Simulation summary

Compound	Space group	System	Theory	Remark	Result
Cs₂SrZn₂S₄ (010) surface	C2/m, no. 12	film 8.1 angstroms in thickness	HISS	-	ionisation energy 5.01 eV
TiPt₂Al₄	R3̄m, no. 166	-	r²SCAN	-	V/N 15.8 Å³ per atom
Sc3Ru3Ge2Si	P-62m	(10-10) surface, 6.0 Å film	GGA-PBEsol	-	E_vac − EF 3.95 eV
Pd₃Sb₂ (010) surface	Ibam, no. 72	film 10.9 angstroms in thickness	HSE	-	electronic density of states near the Fermi level (within about 0.2 eV) 0.352 states/eV per atom
Cu₈P (100) surface	I4/mmm, no. 139	film 7.6 angstroms in thickness	r²SCAN	-	mean nearest-neighbour distance 2.404 Å; film thickness measured between the outermost atomic centers 6.177 Å; shortest interatomic distance d_min 2.282 Å
Cd₃SSeTe	Imm2, no. 44	-	HSE06@PBE	-	calculated direct gap Eg,dir 1.222 eV
CoPTe (010) surface	P2₁/c, no. 14	film 14.4 angstroms in thickness	mBEEF	-	ionisation energy 4.92 eV
IrCo4	I4/mmm	-	PET-OMat-S (machine-learned potential)	-	formation energy per atom 0.06 eV/atom
Hf₁₀Ge₇	P3̄1m, no. 162	neutral vacancy on the Hf sublattice (V_Hf) (site 3 of 3), supercell size: 34 atoms	HSE	-	electronic density of states near the Fermi level (within about 0.4 eV) 0.430 states/eV per atom
Rb2CdPb	Cmcm	Bi substituting for Pb, 1 in 8	HSE	doubtful	substitution energy E_sub -0.59 eV
Sb₃AsTe₃	C2/m, no. 12	neutral Sb on the As site (Sb_As), supercell size: 42 atoms	rVV10	-	average outward relaxation of the first-neighbor shell around the defect 0.126 Å; maximum atomic displacement in the host lattice 0.127 Å
Sr₂AlO₄ (001) surface	I4/mmm, no. 139	film 6.2 angstroms in thickness	HISS	-	electronic density of states near the Fermi level (within about 0.2 eV) 0.721 states/eV per atom